* PdSi in P4/nmm: r2SCAN meta-GGA length of lattice vector a 3.379 Å, lattice parameter c 4.977 Å, density 7.859 g/cc, avg. NN distance r_NN 2.443 Å; vs observed: PdSi (MnP type, Pnma): density = 7.693 g/cm³ (X-ray density)